Simulation summary

Within r²SCAN ΔSCF on r²SCAN+rVV10 geometries, an N atom (in C6H18AlN3; bonded to 2 C and Al; one of 2 alike) of reacted Al(NMe2)3 (inserted into a surface Ge-Si bond) on Si0.5Ge0.5(100)-(2×1), with one H on each dimer atom (coverage 0.82 per nm²) (remark: its lab check passed, but had no case like this; one random arrangement of the alloy; other products may be lower) is found to have a core-level N 1s binding energy (from the vacuum level of the adsorbate-free surface, calibrated to one measured line) of 402.07 eV. Within r²SCAN-D4//ωB97X-D3(BJ), the gas-phase ligand exchange W(CH3)6 + Zn(C2H5)2 → W(C2H5)(CH3)5 + Zn(C2H5)(CH3) (remark: not checked against measurements) is found to have a transition-state enthalpy at 298 K (relative to the separated reactants, singlet path, step 1 of 2) of 1.4 kJ/mol. Within r2SCAN, a free-standing 0.71 nm thick (111) film of Au (Fm-3m) (3 atomic layers, with 6.8 F atoms/nm² adsorbed in an ordered layer on the top face, 300 K, current along [10-1], by projection on atomic spheres) is found to have a share of the ballistic conductance (on the adsorbed F) of 6.0 %, a share of the ballistic conductance (layer 1 from the top) of 28.0 %, a share of the ballistic conductance (layer 2 from the top) of 31.6 % and a share of the ballistic conductance (layer 3 from the top) of 34.4 %. Within r2SCAN, a B atom occupying a Ta lattice site in ferroelectric strontium bismuth tantalate (remark: this charge state isn't settled) is found to have a local moment on the B atom (charge +3, in its PAW sphere) of 0.00 μB and a local moment on the B atom (charge +1, in its PAW sphere) of -0.01 μB. Within r2SCAN, beryllium selenide (BeSe) (F-43m) (in shear on (111) along [-1-12], other stresses relaxed) is found to have a strain normal to the plane (at 1.4% shear strain) of 0.0 %, a strain normal to the plane (at 3.5% shear strain) of 0.0 %, a strain normal to the plane (at 7% shear strain) of 0.2 %, a strain normal to the plane (at 10.5% shear strain) of 0.5 %, a strain normal to the plane (at 14% shear strain) of 0.9 % and a strain normal to the plane (at 17.5% shear strain) of 1.4 %. Within r²SCAN + defect scattering theory, the O-vacancy pair (O_{i}–V_{Si}) in hafnium disilicide (HfSi2) (Cmcm) (vacancy on the 4c Si site whose nearest neighbor is Si at 2.58 Å) (remark: not checked against measurements) is found to have a residual resistivity in the dilute limit (averaged over directions) of 52.6 μΩ cm per at.%, a residual resistivity in the dilute limit (along a) of 28.9 μΩ cm per at.%, a residual resistivity in the dilute limit (along b) of 100 μΩ cm per at.% and a residual resistivity in the dilute limit (along c) of 28.9 μΩ cm per at.%. Within BEEF-vdW on rescaled rev-vdW-DF2 geometries, inward diffusion of O at the Si-terminated IrSi(011) surface (axes b < a < c, the most weakly bound atom of an adsorbed layer of 10.2 O atoms/nm² (8 per cell), with the others left on the surface, from its most stable site on the surface to that up to 2.15 Å deep) (remark: not checked against measurements; the layer reconstructs the surface, and other reconstructions may be lower; a whole plane shifted sideways, so it may depend on the slab's size; the highest saddle may be that of a move along the surface; the saddle leads to a state with a displaced host atom) is found to have an overall barrier (without zero-point energy) of 2.68 eV. Within transition-state theory on r²SCAN+rVV10, a lone zinc adatom on a hexagonal BN monolayer (remark: this method missed its lab check on barriers; a barrier under about 0.01 eV isn't resolved; the prefactor is assumed, and may be tenfold off; only a scale, as the barrier is under 3 kT) is found to have a rate per path of hopping in the easiest direction (25 °C) of 5.3e+12 s⁻¹, a rate per path of hopping in the easiest direction (100 °C) of 6.9e+12 s⁻¹, a rate per path of hopping in the easiest direction (250 °C) of 1e+13 s⁻¹ and a rate per path of hopping in the easiest direction (400 °C) of 1.3e+13 s⁻¹. A Ga atom (neighbours O at 1.86, 1.87 and 1.88 Å; H at 1.58 Å; nearest metal Ga at 3.03 Å; 1.58 Å from the defect) at an O vacancy holding one H (charge -1; as H on metal; the missing O was bonded to 1 In and 2 Ga; nearest metals Ga at 1.8 Å, Ga at 2.0 Å, In at 2.5 Å, Zn at 3.3 Å and Ga at 3.4 Å) in amorphous multicomponent oxide with In, Ga and Zn cations in a mole ratio of 1:4:1 was studied in LAK ΔSCF on r²SCAN geometries (remark: not checked against measurements; a learned potential made the glass; it may ionize in a larger cell; metals trap two of the electrons, and in HSE06 such forms are almost never as stable as charge +1; without the cell's charged background, about 0.2 eV higher per unit of positive charge), where its core-level Ga 2p binding-energy shift (relative to its element's mean in the defect-free film) equals 0.14 eV. An O atom (in CH3AlClO3; bonded to O and C; accepting an H bond from O) of the adsorbed product of the step O-AlMeCl* + O3 → O-AlCl(CH2-OOOH)* (earlier: AlMe2Cl monomer binds at O-H and loses Me as CH4) on hydroxylated α-Al2O3(0001) (15.3 bridging OH/nm²) (coverage 0.73 per nm²) was studied in PBEsol ΔSCF on r²SCAN+rVV10 geometries (remark: not checked against measurements; the product may have lower forms), where its core-level O 1s binding-energy shift (relative to O bonded to O in gaseous O3) equals -4.10 eV. one Cl atom on a free-standing trigonal-prismatic (1H) WS2 monolayer with one missing S in each face at the closest possible spacing was studied in r²SCAN+rVV10 (remark: bonds of the sheet break open; the atom probably desorbs more easily than it passes), where its zero-point correction to the barrier to pass through the sheet from where it lands equals 0.00 eV. Cl at an interstitial site in amorphous In-Ga-Zn oxide (In:Ga:Zn = 3:1:1 at. ratio) (mean over sites) was studied in HSE06 (remark: a learned potential made the glass; not checked against measurements; a lower hop is often missed; one hop doesn't show how mobile it is), where its lowest single-hop barrier (charge -1, Cl moves to another place) equals 1.03 eV. Within RPBE, P replacing Al at the coincidence-site interface joining the (111) face of Al3Sc to the N-terminated (000-1) face of wurtzite AlN (one solute atom per 1.16 nm², matched at 4:13 surface cells, rotated by 13.9°, AlN strained by 3.2% and 3.2%) (remark: the same calculation in r2SCAN missed its lab check; an idealized interface, with no sites tried inside the AlN; the fracture surfaces are metastable; the conductor would break within itself first) is found to have a Rice-Wang change in the work of separation per solute atom (negative if embrittling) (solute on the Al3Sc fracture surface) of -0.91 eV. Within DD-RSH-CAM, Mo on Zn's site in zinc-blende ZnS (F-43m) is found to have an emission width at 300 K (hole capture at charge 0) of 0.37 eV. Iodine trapped by the aluminum vacancy in platinum dialuminide (PtAl2) (Fm-3m) (I next to 4 Pt and 6 Al) was studied in r2SCAN (remark: rough, from a coarse k-mesh), where its relaxation volume equals 14.7 Å³. TaBr5 on Si-terminated TaSi2(10-12) with 6.5 I atoms per nm² preadsorbed (1.53 nm² cell) was studied in rev-vdW-DF2 (remark: the surface itself rearranges; an adsorbed state may be short-lived; the search may have missed a lower arrangement of the layer), where its net Bader charge on the adsorbate equals -0.07 e, its work function change on adsorption equals -0.06 eV and its highest harmonic wavenumber of the adsorbate equals 272 cm-1. Within optB88-vdW//rev-vdW-DF2, Al(CH2CHCH2)I(a) → AlI(a) + CH2CHCH2(a) at the Al-terminated NiAl(100) surface (remark: this method puts whole depositions too far uphill) is found to have a reaction energy (each species adsorbed separately) of -0.71 eV. Within r2SCAN, an O atom (bonded to 4 In; 2.02 Å from the defect) at interstitial H (charge +1; as a hydroxyl; nearest metals In at 2.4 Å, In at 2.4 Å, In at 2.5 Å, In at 2.7 Å and In at 3.5 Å) in In2O3 in the amorphous state (remark: such values missed their lab check; a learned potential made the glass; the structure isn't a minimum in HSE06) is found to have a quadrupole coupling C_Q of ¹⁷O of 2.03 MHz and a field-gradient asymmetry η of 0.45. The band of the bend of SiH bonded to Ge and two Si (2 modes per cell) at the reacting site after the step SiHCl3(g) → SiCl3* + H* (at the two atoms of one dimer (bare Si and bare Ge)) on clean Si(001)-2×1 (2.4 nm² cell) was studied in r²SCAN+rVV10 (remark: the product may have lower forms), where its harmonic wavenumber of the band's lowest mode equals 601 cm-1 and its harmonic wavenumber of the band's highest mode equals 622 cm-1. Within r²SCAN+rVV10//rev-vdW-DF2, SiH3SiHSiH3* on Ni/Si-terminated NiSi(111) bearing 0.6 pre-adsorbed 1,4-diisopropyl-1,4-diazabutadiene (iPr-dad) molecules per nm² (1.54 nm² cell, iPr-dad: 1,4-diisopropyl-1,4-diazabutadiene) (remark: the same calculation in rev-vdW-DF2 missed its lab check on clean surfaces; the clean surface's cell may differ in width) is found to have a change in adsorption energy from the clean surface (positive if weaker) of -0.03 eV. An O atom (bonded to 1 In and 3 Zn at 1.96 to 2.17 Å) in amorphous In-Zn oxide (In:Zn = 1:2) (defect-free, quenched sample 6) was studied in LAK on r²SCAN geometries (remark: such values missed their lab check; a learned potential made the glass), where its quadrupole coupling C_Q of ¹⁷O equals -1.15 MHz. Within PBEsol ΔSCF on HSE06 geometries, a Hf atom (bonded to 6 O at 1.86 to 2.57 Å; 2.5 Å from the defect's centre; 2.2 Å into the amorphous HfO2 from the SiO2/HfO2 interface nearest the channel's lower face) at interstitial H (charge +1; 1.2 Å into the amorphous HfO2 from the SiO2/HfO2 interface nearest the channel's lower face) in a stack of HfO2/SiO2 bilayer on (110) silicon (remark: atoms' shifts narrowly missed their lab check; one small model of the interface; without the defect, a final state kept from drawing electrons into an empty level; a final state kept from drawing electrons into an empty level; the frozen core made Hf's shifts 21% too large in test molecules) is found to have a core-level Hf 4f binding-energy shift (relative to the same atom without the defect) of 0.40 eV, an initial-state part of the Hf 4f shift (relative to the same atom without the defect) of 0.42 eV and a final-state (screening) part of the Hf 4f shift (relative to the same atom without the defect) of -0.02 eV. Within HSE06, Pca2₁ Hf0.5Zr0.5O2 with Sc on 9.38% and V on 9.38% of the cation sites (stress-free, one quasi-random Hf13Zr13Sc3V3O64 cell) (remark: not checked against measurements) is found to have a lattice constant a of 5.298 Å, a lattice constant b of 5.013 Å and a lattice constant c of 5.063 Å. Within HSE06, a regular Si-O bond near the interface of monoclinic HfO2(001) on amorphous SiO2 (0.6 Å into the amorphous SiO2 from interface 2, total charge 0, reaction: Si-O + H2 → Si-H + H-O) (remark: one path at one site in one model; the bonds that change differ from those named; not checked against measurements) is found to have an energy of the initial state relative to the neutral site alone and H2 in the gas of 0.01 eV, an energy of the transition state relative to the neutral site alone and H2 in the gas of 3.02 eV and an energy of the final state relative to the neutral site alone and H2 in the gas of 2.04 eV. Within r²SCAN on r²SCAN+rVV10 geometries, a surface W atom (bonded to H and 10 W, and to Si of the adsorbate; level with the adsorbate-free surface's top heavy atom; one of 2 alike) beside intact adsorbed SiH2Cl2 on clean W(110) surface (coverage 0.88 per nm²) (remark: at best metastable, as a reacted form is lower) is found to have a Bader charge of W (ground state) of 0.15 e and a Bader charge of W (with the core hole, counting its charge) of -0.49 e. an ordinary Ga–O bond near the interface between the SiO2 film and the polar surfaces of GaN (0.0 Å into the GaN from interface 1, the Ga face, (0001), of GaN against SiO2, total charge 0, reaction: among the atoms of Ga-O + HF, a step that breaks Ga-O, Ga-F and O-H and forms Ga-F, Ga-O and O-H) was studied in HISS (remark: one path at one site in one model; a more direct path may be much lower; not checked against measurements), where its forward barrier equals 0.56 eV and its reverse barrier equals 1.26 eV. Within TASK on r²SCAN geometries, F-43m BAs with [Be_B] = 1.1×10²¹ cm⁻³ (3.12% of B sites) (periodic array of neutral dopants, at the undoped r2SCAN lattice, no spin-orbit coupling) (remark: not checked against measurements) is found to have a shift of the valence band edge on doping (aligned at the host's cores) of 0.136 eV, a spectral weight kept by the valence band edge of 97 %, a share of the valence band edge on Be of 2.0 %, a shift of the conduction band edge on doping (aligned at the host's cores) of 0.084 eV, a spectral weight kept by the conduction band edge of 98 % and a share of the conduction band edge on Be of 0.7 %. Al-doped polar orthorhombic HfO2 (Pca2₁) with Al on 12.5% of cation sites and charge-compensating vacancies on 3.12% of O sites ((111) film at 0% biaxial strain, one quasi-random Hf28Al4O62 cell, uniform polarization reversal with the polar and spacer layers swapping roles) was studied in LDA (remark: the same calculation in r2SCAN+rVV10 missed its lab check; a more distorted form of the stress-free polar phase is lower; another path to the same state is lower; real films switch at far lower fields), where its intrinsic coercive field from the path's steepest slope (forward) equals 6.7 MV/cm and its intrinsic coercive field from the path's steepest slope (backward) equals 5.5 MV/cm. The In-Zr pair (In_{Hf}–Zr_{Hf}) in baddeleyite-type hafnium oxide (charge 0, spin 1/2, about C1 symmetry, nucleus: Zr with 7 O at 2.02 to 2.27 Å, part of the defect, 3.87 Å from the atom with the most spin) was studied in HSE06 (remark: the isotropic part lacks core polarization), where its axial ⁹¹Zr hyperfine coupling b (A∥ = a + 2b) equals -0.08 MHz. antipolar Pbca-Hf0.5Zr0.5O2 with 6.25% of the host cations replaced by gadolinium and 1.56% of the oxygen sites left vacant to compensate (clamped to the polar phase's (001) plane at +2% biaxial strain, in its own lowest orientation, one quasi-random Hf15Zr15Gd2O63 cell) was studied in r2SCAN (remark: not checked against measurements), where its energy relative to the polar Pca21 film equals -15.1 meV per formula unit. Within r2SCAN, cleavage fracture on a (10-10) plane decorated with Si_Al substitutional defects in aluminum nitride (AlN) (P63mc) (wurtzite structure, 1.62 Si per nm² or 1 per 4 primitive cells of the plane, neutral cell, cut between atomic planes 1.79 Å apart, with Al and N outermost on both sides) (remark: not checked against measurements; may depend on the slab's thickness) is found to have a change in the relaxed work of separation per Si atom (its segregation energy from the crystal to the new surface, negative if it embrittles) of -2.83 eV, a relative change in the relaxed work of separation (from the pure crystal's) of -15.2 % and a relaxed work of separation (both faces together) of 4.11 J/m². Zn-on-Hf substitutional defect near the amorphous HfO2/amorphous In3GaZn2O8 heterointerface (0.9 Å into the amorphous HfO2 from interface 2, at a site bonded to 8 O, Fermi level at the VBM of amorphous In3GaZn2O8, against hcp Zn and hcp Hf) was studied in HSE06 (remark: one site in one model; a hybrid's energy for a metal is a doubtful reference; not checked against measurements), where its formation energy (charge -1) equals 11.05 eV and its formation energy (charge -2) equals 12.39 eV.